Simulation summary

MnMgSe2 [P-4m2, no. 115], +2% biaxial (001) strain at constant perpendicular cell length; HSE06; calculated energy band gap 2.44 eV